First-principles data

Compound; Case; Method; Remark; Result
the aqueous equilibrium C6H8O7 ⇌ C6H7O7⁻ + H⁺; ligand, in any protonation state: citrate; r2SCAN-D4/SMD//B3LYP-D4 with 12 explicit outer waters; the method's mean absolute error on like measurements is 2.0 log units; acid dissociation constant (pKa) at 25 °C 1.5
aqueous equilibrium [Zr(H2O)8]⁴⁺ ⇌ [Zr(OH)(H2O)6]³⁺ + H2O + H⁺; -; ωB97M-V/C-PCM//B3LYP-D4 with no outer waters and a literature proton hydration energy; the same calculation in ωB97M-V/SMD missed its lab check; acid dissociation constant (pKa) at 25 °C -14.7
aqueous protolytic equilibrium [Pt(H2O)4]²⁺ ⇄ [Pt(OH)(H2O)3]⁺ + H⁺; -; ωB97M-V/SMD//B3LYP-D4 with no outer waters and a literature proton hydration energy; "this method missed its lab check; the method's mean absolute error on like measurements is 4.1 log units"; "acid dissociation constant (pKa) at 25 °C -2.8; ΔrG° at 25 °C -15.9 kJ/mol"
reaction [WO(C4H4O6)(OH)2(H2O)](aq) ⇌ [WO2(C4H4O6)(OH)]⁻(aq) + H2O + H⁺(aq); ligand, in any protonation state: L-tartrate; DLPNO-CCSD(T)/CBS//B3LYP-D4 plus ωB97M-V/SMD solvation with no outer waters and a literature proton hydration energy; "the same calculation in ωB97M-V/SMD missed its lab check; the method's mean absolute error on like measurements is 4.4 log units"; acid dissociation constant (pKa) at 25 °C -3.0
reaction [Cu(C2HO4)(H2O)2](aq) ⇌ [Cu(C2O4)(H2O)]⁻(aq) + H2O + H⁺(aq); ligand, in any protonation state: oxalate; r2SCAN-D4/SMD//B3LYP-D4 with 12 explicit outer waters; "the same calculation in ωB97M-V/SMD missed its lab check; the method's mean absolute error on like measurements is 2.6 log units"; acid dissociation constant (pKa) at 25 °C 1.4
reaction [Ru(C2O4)(H2O)4]⁺(aq) ⇌ [Ru(C2O4)(OH)(H2O)3](aq) + H⁺(aq); ligand, in any protonation state: oxalate; LC-ωPBE-D3(BJ)/SMD//B3LYP-D4 with no outer waters and a literature proton hydration energy; "the same calculation in ωB97M-V/SMD missed its lab check; the method's mean absolute error on like measurements is 4.1 log units"; acid dissociation constant (pKa) at 25 °C 1.2
reaction [Te(OH)3(H2O)2]⁺(aq) ⇌ [TeO(OH)2(H2O)2](aq) + H⁺(aq); -; r2SCAN-D4/SMD//B3LYP-D4 with 12 explicit outer waters; "the same calculation in ωB97M-V/SMD missed its lab check; the method's mean absolute error on like measurements is 2.6 log units"; acid dissociation constant (pKa) at 25 °C 0.3
the aqueous equilibrium [Pb(NH3)2(H2O)2]²⁺ + H2O ⇌ [Pb(NH3)2(OH)(H2O)2]⁺ + H⁺; -; PBE0-D3(BJ)/SMD//B3LYP-D4 with 12 explicit outer waters; "the same calculation in ωB97M-V/SMD missed its lab check; the method's mean absolute error on like measurements is 2.2 log units"; acid dissociation constant (pKa) at 25 °C 4.7
reaction [Ta(OH)4(H2O)2]⁺(aq) ⇌ [TaO(OH)3(H2O)2](aq) + H⁺(aq); -; ωB97M-V/SMD//B3LYP-D4 with no outer waters and a literature proton hydration energy; "this method missed its lab check; the method's mean absolute error on like measurements is 4.1 log units"; "acid dissociation constant (pKa) at 25 °C 1.6; ΔrG° at 25 °C 9.4 kJ/mol"
the aqueous equilibrium [Ga(NH3)2(H2O)4]³⁺ ⇌ [Ga(NH3)2(OH)(H2O)3]²⁺ + H⁺; -; ωB97M-V/SMD//B3LYP-D4 with no outer waters and a literature proton hydration energy; "this method missed its lab check; the method's mean absolute error on like measurements is 4.1 log units"; "acid dissociation constant (pKa) at 25 °C -3.0; ΔrG° at 25 °C -16.9 kJ/mol"
the aqueous equilibrium [ZrCl3(OH)(H2O)2] ⇌ [ZrCl3(OH)2(H2O)]⁻ + H⁺; -; PBE0-D3(BJ)/SMD//B3LYP-D4 with no outer waters and a literature proton hydration energy; "the same calculation in ωB97M-V/SMD missed its lab check; the method's mean absolute error on like measurements is 4.1 log units"; acid dissociation constant (pKa) at 25 °C 2.3
the aqueous equilibrium C2H4N3⁺ ⇌ C2H3N3 + H⁺; ligand, in any protonation state: 1,2,4-triazole; ωB97M-V/C-PCM//B3LYP-D4 with no outer waters and a literature proton hydration energy; the same calculation in ωB97M-V/SMD missed its lab check; acid dissociation constant (pKa) at 25 °C -2.0
reaction [Ce(OH)2(H2O)5]⁺ ⇌ [Ce(OH)3(H2O)3] + H2O + H⁺ in aqueous solution; -; r2SCAN-D4/SMD//B3LYP-D4 with no outer waters and a literature proton hydration energy; "the same calculation in ωB97M-V/SMD missed its lab check; the method's mean absolute error on like measurements is 4.0 log units; Ce's f orbital was held fixed, which can move it by several kJ/mol"; acid dissociation constant (pKa) at 25 °C 12.1
loss of H⁺ from [BF(OH)3]⁻ to give [BOF(OH)2]²⁻ in aqueous solution; -; LC-ωPBE-D3(BJ)/SMD//B3LYP-D4 with no outer waters and a literature proton hydration energy; "the same calculation in ωB97M-V/SMD missed its lab check; the method's mean absolute error on like measurements is 4.1 log units"; acid dissociation constant (pKa) at 25 °C 31.7
reaction [Ga(C4H4O6)(H2O)4]⁺ ⇌ [Ga(C4H3O6)(H2O)3] + H2O + H⁺ in aqueous solution; ligand, in any protonation state: L-tartrate; r2SCAN-D4/SMD//B3LYP-D4 with 12 explicit outer waters; "the same calculation in ωB97M-V/SMD missed its lab check; the method's mean absolute error on like measurements is 2.6 log units"; acid dissociation constant (pKa) at 25 °C 0.9
the aqueous equilibrium [MoOF5]⁻ + H2O ⇌ [MoOF5(OH)]²⁻ + H⁺; -; LC-ωPBE-D3(BJ)/SMD//B3LYP-D4 with no outer waters and a literature proton hydration energy; "the same calculation in ωB97M-V/SMD missed its lab check; the method's mean absolute error on like measurements is 4.1 log units"; acid dissociation constant (pKa) at 25 °C 16.5
the aqueous equilibrium [Ge(C3H3O4)(OH)3] + H2O ⇌ [Ge(C3H2O4)(OH)3(H2O)]⁻ + H⁺; ligand, in any protonation state: malonate; ωB97M-V/C-PCM//B3LYP-D4 with no outer waters and a literature proton hydration energy; the same calculation in ωB97M-V/SMD missed its lab check; acid dissociation constant (pKa) at 25 °C 2.2
the aqueous equilibrium [Mo(H2O)6]³⁺ ⇌ [Mo(OH)(H2O)5]²⁺ + H⁺; -; LC-ωPBE-D3(BJ)/SMD//B3LYP-D4 with no outer waters and a literature proton hydration energy; "the same calculation in ωB97M-V/SMD missed its lab check; the method's mean absolute error on like measurements is 4.1 log units"; acid dissociation constant (pKa) at 25 °C 0.4
reaction [Ce(OH)3(H2O)4]⁺ ⇌ [Ce(OH)4(H2O)2] + H2O + H⁺ in aqueous solution; -; ωB97M-V/SMD//B3LYP-D4 with no outer waters and a literature proton hydration energy; "this method missed its lab check; the method's mean absolute error on like measurements is 4.1 log units"; "acid dissociation constant (pKa) at 25 °C 5.2; ΔrG° at 25 °C 29.4 kJ/mol"
aqueous equilibrium [SiF2(OH)3]⁻ ⇌ [SiO2F2]²⁻ + H2O + H⁺; -; r2SCAN-D4/SMD//B3LYP-D4 with no outer waters and a literature proton hydration energy; "the same calculation in ωB97M-V/SMD missed its lab check; the method's mean absolute error on like measurements is 4.0 log units"; acid dissociation constant (pKa) at 25 °C 25.5
reaction [CdCl2(H2O)4](aq) ⇌ [CdCl2(OH)(H2O)2]⁻(aq) + H2O + H⁺(aq); -; ωB97M-V/SMD//B3LYP-D4 with 12 explicit outer waters; "this method missed its lab check; the method's mean absolute error on like measurements is 1.6 log units"; "acid dissociation constant (pKa) at 25 °C 9.3; ΔrG° at 25 °C 53.1 kJ/mol"
aqueous protolytic equilibrium [Ru(C3H4N2)(H2O)5]²⁺ ⇄ [Ru(C3H4N2)(OH)(H2O)4]⁺ + H⁺; ligand, in any protonation state: pyrazole; r2SCAN-D4/SMD//B3LYP-D4 with no outer waters and a literature proton hydration energy; "the same calculation in ωB97M-V/SMD missed its lab check; the method's mean absolute error on like measurements is 4.0 log units"; acid dissociation constant (pKa) at 25 °C 8.6
reaction [NbO(OH)2(H2O)3]⁺(aq) ⇌ [NbO(OH)3(H2O)2](aq) + H⁺(aq); -; PBE0-D3(BJ)/SMD//B3LYP-D4 with 12 explicit outer waters; "the same calculation in ωB97M-V/SMD missed its lab check; the method's mean absolute error on like measurements is 2.2 log units"; acid dissociation constant (pKa) at 25 °C 3.3
acid ionization [Co(OH)3(H2O)3](aq) ⇌ H⁺(aq) + [Co(OH)4(H2O)2]⁻(aq); -; ωB97M-V/SMD//B3LYP-D4 with 12 explicit outer waters; "this method missed its lab check; the method's mean absolute error on like measurements is 1.6 log units"; "acid dissociation constant (pKa) at 25 °C 8.9; ΔrG° at 25 °C 51.0 kJ/mol"
aqueous protolytic equilibrium [WO(OH)2(H2O)3]²⁺ ⇄ [WO2(OH)(H2O)3]⁺ + H⁺; -; LC-ωPBE-D3(BJ)/SMD//B3LYP-D4 with no outer waters and a literature proton hydration energy; "the same calculation in ωB97M-V/SMD missed its lab check; the method's mean absolute error on like measurements is 4.1 log units"; acid dissociation constant (pKa) at 25 °C -11.5
reaction [Si(C3H2O4)(C3H3O4)(OH)(H2O)2](aq) ⇌ [Si(C3H2O4)2(OH)(H2O)]⁻(aq) + H2O + H⁺(aq); ligand, in any protonation state: malonate; LC-ωPBE-D3(BJ)/SMD//B3LYP-D4 with no outer waters and a literature proton hydration energy; "the same calculation in ωB97M-V/SMD missed its lab check; the method's mean absolute error on like measurements is 4.1 log units"; acid dissociation constant (pKa) at 25 °C -6.3
the aqueous equilibrium [Co(HO2)(H2O)5]²⁺ ⇌ [Co(O2)(H2O)5]⁺ + H⁺; ligand, in any protonation state: peroxide; PBE0-D3(BJ)/SMD//B3LYP-D4 with 12 explicit outer waters; "the same calculation in ωB97M-V/SMD missed its lab check; the method's mean absolute error on like measurements is 2.2 log units; a ligand is largely a radical, so the oxidation state is only formal"; acid dissociation constant (pKa) at 25 °C -1.6
aqueous protolytic equilibrium [Al(C6H5O2)(H2O)4]²⁺ ⇄ [Al(C6H4O2)(H2O)4]⁺ + H⁺; ligand, in any protonation state: catecholate; ωB97M-V/C-PCM//B3LYP-D4 with no outer waters and a literature proton hydration energy; the same calculation in ωB97M-V/SMD missed its lab check; acid dissociation constant (pKa) at 25 °C -7.6
the aqueous equilibrium [Sn(NH3)2(H2O)2]²⁺ ⇌ [Sn(NH3)2(OH)(H2O)]⁺ + H⁺; -; PBE0-D3(BJ)/SMD//B3LYP-D4 with 12 explicit outer waters; "the same calculation in ωB97M-V/SMD missed its lab check; the method's mean absolute error on like measurements is 2.2 log units"; acid dissociation constant (pKa) at 25 °C 0.9
aqueous protolytic equilibrium [MoO(H2O)5]²⁺ ⇄ [Mo(OH)3(H2O)3]⁺ + H⁺; -; PBE0-D3(BJ)/SMD//B3LYP-D4 with 12 explicit outer waters; "the same calculation in ωB97M-V/SMD missed its lab check; the method's mean absolute error on like measurements is 2.2 log units; a structure keeps a stray imaginary mode"; acid dissociation constant (pKa) at 25 °C -2.4
reaction [Sb(OH)2(H2O)2]⁺ ⇌ [Sb(OH)3] + H2O + H⁺ in aqueous solution; -; r2SCAN-D4/SMD//B3LYP-D4 with no outer waters and a literature proton hydration energy; "the same calculation in ωB97M-V/SMD missed its lab check; the method's mean absolute error on like measurements is 4.0 log units"; acid dissociation constant (pKa) at 25 °C -3.5
aqueous protolytic equilibrium [Ru(C6H5O2)(H2O)4]²⁺ ⇄ [Ru(C6H4O2)(H2O)4]⁺ + H⁺; ligand, in any protonation state: catecholate; r2SCAN-D4/SMD//B3LYP-D4 with no outer waters and a literature proton hydration energy; "the same calculation in ωB97M-V/SMD missed its lab check; the method's mean absolute error on like measurements is 4.0 log units"; acid dissociation constant (pKa) at 25 °C -5.2